Computed values

| compound | space group | case | functional | remark | result |
|---|---|---|---|---|---|
| Ga₄In₄Se₇Te | P1, triclinic | neutral gallium vacancy defect (Vac_{Ga}) (site 2 of 4), 32-atom simulation cell | LDA | doubtful | total spin moment per cell 0.029 μB; max. atomic spin moment m_s 0.005 μB |
| MoSc₃N₄ | P2/c, monoclinic | neutral molybdenum vacancy defect (Vac_{Mo}), 32-atom cell, chemical potentials of the pure elements | PBEsol | - | E_f 3.58 eV |
| AlZn₂Pt₅(100) | Pbam, orthorhombic | 8.1 Å slab | PBEsol | - | γ_surf 2.09 J/m^2 |
| Al₃Rh₂Hf₃ | P-62m, hexagonal | neutral hydrogen at an interstitial site (Hᵢ), 24-atom simulation cell | LDA | - | electronic density of states near the Fermi level (within about 0.4 eV) 0.455 states/eV per atom |
| Zn₂Ni₂Co₂ZrHf | P-4m2, tetragonal | - | RPA@r2SCAN | - | alloy formation enthalpy from the F-43m parent compounds ZrCoNiZn and HfCoNiZn -13.21 meV atom⁻¹ |
| MnY₂S₄ | Cmc2₁, orthorhombic | neutral yttrium vacancy defect (Vac_{Y}) (7-fold site), 28-atom cell, chemical potentials of the pure elements | MACE-MPA-0 (machine-learned potential) | not the ground state | E_f 5.81 eV |
| Bi₃NaO₄Br₂(110) | Amm2, orthorhombic | 5.9 Å slab | HSE06 | - | conduction band minimum below the vacuum level 2.34 eV |
| ZrZn3 | P63/mmc | (0001) surface, 10.8 Å film | r2SCAN+SOC | - | E_vac − E_F 3.86 eV |
| Ni₂RhNb | P4/mmm, tetragonal | - | LDA | - | electronic density of states near the Fermi level (within about 0.4 eV) 0.658 states/eV per atom |
| AlTa₃C₂ MAX phase | - | lithium-on-aluminum substitution (Li_{Al}), 1/8 substitution | PBEsol | - | electronic density of states near the Fermi level (within about 0.4 eV) 0.278 states/eV per atom |
| ZnAg₂F₅ | Cc, monoclinic | indium-on-zinc substitution (In_{Zn}), 1/4 substitution | LDA | doubtful: it includes the strain energy of another functional's geometry | substitution energy E_sub -1.93 eV |
| Cs2PdS2 | Cmc21 | Pt substituting for Pd, 16.7% Pt | HSE06 | - | lattice parameter along the a axis 3.708 Å; cell parameter along the b axis 12.71 Å; c-axis length 12.86 Å; mean dopant-site bond length (CN = 4) 2.386 Å; relative change in volume per atom -0.053 % |
| ZnCo₄(100) | I4/m, tetragonal | 8.3 Å slab | HSE06 | doubtful: the cells may be in different spin or electronic states, so their differences needn't come from the stated change | electronic density of states near the Fermi level (within about 0.2 eV) 0.167 states/eV per atom; spin polarization ratio near the Fermi energy 43.77 %; max. atomic spin moment m_s 2.362 μB |
| Ti2ZnN | P63/mmc | - | EV93 | - | electronic density of states near the Fermi level (within about 0.4 eV) 0.531 states/eV per atom |
| CrV₈ | I4/mmm, tetragonal | - | HSE06 | - | electronic density of states near the Fermi level (within about 0.2 eV) 1.175 states/eV per atom |
| Be₂MgS₃(010) | Cc, monoclinic | 10.9 Å slab | WC | doubtful: it includes the strain energy of another functional's geometry | γ_surf 0.78 J/m^2 |
| GaIrFe₆ | R-3m, rhombohedral | neutral iron on the gallium site (Fe_{Ga}), 32-atom simulation cell | PBEsol | - | electronic density of states near the Fermi level (within about 0.4 eV) 0.841 states/eV per atom; spin polarization ratio near the Fermi energy -8.28 %; total spin moment per cell 62.62 μB; max. atomic spin moment m_s 2.638 μB |
| Ni₃Co₃Si₄ | Pmm2, orthorhombic | palladium-on-nickel substitution (Pd_{Ni}) (next to 2 Co, 3 Ni and 6 Si), 1/12 substitution | HSE06 | doubtful: it includes the strain energy of another functional's geometry | substitution energy E_sub -0.11 eV |
| Sn₂Ge₈Se₅STe₄ | Amm2, orthorhombic | - | PET-MAD-S 1.6 (machine-learned potential) | doubtful: the cell and its end members may not have kept one structure | alloy formation enthalpy from the I4mm parent compounds SnGe₄Se₃Te₂ and SnGe₄S₃Te₂ -3.715 meV atom⁻¹ |
| CuSr₂P₂O₈(001) | C2/m, monoclinic | 6.3 Å slab | HSE06 | not the ground state | IP 7.15 eV |
| Cr₂MnTeO₈ | Cmmm, orthorhombic | - | HSE06 | not the ground state | electronic density of states near the Fermi level (within about 0.4 eV) 0.016 states/eV per atom; max. atomic spin moment m_s 2.838 μB |
| NiO2F | C2221 | - | PBEsol | - | electronic density of states near the Fermi level (within about 0.4 eV) 0.522 states/eV per atom |
| Mg2SeTe | P4/mmm | (110) surface, 11.4 Å film | HSE06 | - | computed band gap 1.89 eV |
| SiAsS | P-1, triclinic | nanosheet, 2-layer stack | revTPSS | - | IP 5.44 eV |
| Bi₂Sr₃O(110) | Cmcm, orthorhombic | 7.5 Å slab | r2SCAN | doubtful: the k-mesh, or the interpolation on it, may be too coarse | electronic density of states near the Fermi level (within about 0.2 eV) 0.257 states/eV per atom |
| Sc₂AsS(11-20) | R-3m, rhombohedral | 5.6 Å slab | HSE06 | doubtful: it includes the strain energy of another functional's geometry | γ_surf 1.27 J/m^2 |
| ZnMgS₂ | P3m1, trigonal | - | evGW0@PBEsol | - | computed band gap 4.11 eV |
| PtWNb₁₄ | Cmmm, orthorhombic | neutral niobium vacancy defect (Vac_{Nb}) (site 3 of 6), 32-atom simulation cell | r2SCAN | - | electronic density of states near the Fermi level (within about 0.4 eV) 1.001 states/eV per atom |
| Al₃AuRh₂Zr₃ | P-62m, hexagonal | - | WC | - | electronic density of states near the Fermi level (within about 0.2 eV) 0.380 states/eV per atom |
| AlFe₄W | F-43m, cubic | - | WC | - | electronic density of states near the Fermi level (within about 0.4 eV) 0.937 states/eV per atom; spin polarization ratio near the Fermi energy -9.70 %; max. atomic spin moment m_s 1.761 μB |
| CrLaS₃(001) | Pnma, orthorhombic | 13.0 Å slab | optB88-vdW | - | IP 4.63 eV |
| NiAs-type AlAs | P6₃/mmc, hexagonal | cadmium-on-aluminum substitution (Cd_{Al}), 1/24 substitution | r2SCAN | - | lattice parameter along the a axis 3.773 Å; c-axis length 5.935 Å; mean dopant-site bond length (CN = 6) 2.756 Å; relative change in volume per atom 1.240 % |